Simulation summary

| Crystal | System | Theory | Remark | Result |
|---|---|---|---|---|
| bare W(110) | reaction Hf(MeCp)2Me2 → C14H19Hf* + H* (by C-H scission; Hf(MeCp)2Me2 = dimethylbis(methylcyclopentadienyl)hafnium) at a full inhibitor layer of aniline (bound by aniline → C6H6N* + ½ H2; 2.7 per nm²), 1.48 nm² cell, gas at 10 Pa | transition-state theory on rev-vdW-DF2//r2SCAN+rVV10 | not checked against measurements; with estimated vibrations | Arrhenius activation energy E_a with the adsorbed state as initial state, T = 250 °C 1.04 eV; lg(k/s⁻¹) for the reaction starting from the adsorbed state, 250 °C 1.3; log10 of the reverse rate constant in s⁻¹ at 250 °C 5.9; base-10 logarithm of the reactive sticking coefficient, 250 °C -10.9 |
| amorphous HfO2 with 6.7 OH per nm² | reaction O-H* + ZnEt2 → O-ZnEt* + C2H6 (ZnEt2 = diethylzinc), 1.19 nm² cell, gas at 10 Pa | transition-state theory on r2SCAN+rVV10 | this method missed its lab check on sticking probabilities; one patch of a glass that a learned potential made | Arrhenius activation energy E_a with the adsorbed state as initial state, T = 250 °C 0.51 eV; log10 of the first-order pre-exponential factor for reaction of the adsorbed species in s⁻¹ at 250 °C 12.0; lg(k/s⁻¹) for the reaction starting from the adsorbed state, 250 °C 7.0; log10 of the reverse rate constant in s⁻¹ at 250 °C -3.5; base-10 logarithm of the reactive sticking coefficient, 250 °C -0.8 |
| amorphous SiO₂ with 4.1 OH per 100 Å² of surface | reaction O-H* + NiCp2 → O-Ni(C5H5)* + CpH (NiCp2 = bis(cyclopentadienyl)nickel) at a full inhibitor layer of (dimethylamino)trimethylsilane (bound by SiMe3(NMe2) + H* → SiC3H9* + C2H7N; 2.8 per nm²), less one molecule per cell,, 1.45 nm² cell, gas at 10 Pa | transition-state theory on r2SCAN+rVV10 | not checked against measurements; one patch of a glass that a learned potential made; the slab has a lower form; with estimated vibrations | Arrhenius activation energy E_a with the adsorbed state as initial state, T = 250 °C 1.14 eV; log10 of the first-order pre-exponential factor for reaction of the adsorbed species in s⁻¹ at 250 °C 11.7; lg(k/s⁻¹) for the reaction starting from the adsorbed state, 250 °C 0.8; log10 of the reverse rate constant in s⁻¹ at 250 °C 5.2; Arrhenius activation energy for product desorption into the gas phase at 250 °C 0.83 eV; log₁₀ of the Arrhenius prefactor for desorption of the gaseous reaction product, in s⁻¹, at 250 °C 16.7 |
| clean TiN(100) surface | reaction Ru(tmm)(CO)3 → Ru(tmm)(CO)2* + CO* (Ru(tmm)(CO)3 = tricarbonyl(trimethylenemethane)ruthenium) at a full inhibitor layer of 2,2,6,6-tetramethyl-3,5-heptanedione (enol) (bound by Hthd → C11H19O2* + ½ H2; 1.7 per nm²), 1.78 nm² cell, gas at 10 Pa | transition-state theory on r2SCAN+rVV10 | not checked against measurements; from a constrained structure, not a true saddle; with estimated vibrations | Arrhenius activation energy E_a with the adsorbed state as initial state, T = 250 °C 0.71 eV; log10 of the first-order pre-exponential factor for reaction of the adsorbed species in s⁻¹ at 250 °C 11.3; lg(k/s⁻¹) for the reaction starting from the adsorbed state, 250 °C 4.4; log10 of the reverse rate constant in s⁻¹ at 250 °C 7.8; log10 of the forward turnover frequency in s⁻¹ at 250 °C, neglecting the reverse reaction -5.1 |
| clean Ru(0001) surface | reaction Cu(hfac)2 → C10HCuF12O4* + H* (by C-H scission; Cu(hfac)2 = bis(hexafluoroacetylacetonato)copper) at a full inhibitor layer of (dimethylamino)trimethylsilane (bound by SiMe3(NMe2) → SiC5H14N* + ½ H2; 1.9 per nm²), 1.57 nm² cell, gas at 10 Pa | transition-state theory on r2SCAN+rVV10 | not checked against measurements; an unconfirmed saddle; the adsorbed precursor is ionized, so this holds only at about one per cell; the inhibitors move aside, over an unknown barrier; with estimated vibrations | Arrhenius activation energy E_a with the adsorbed state as initial state, T = 250 °C 0.49 eV; log10 of the first-order pre-exponential factor for reaction of the adsorbed species in s⁻¹ at 250 °C 10.6; lg(k/s⁻¹) for the reaction starting from the adsorbed state, 250 °C 5.8 |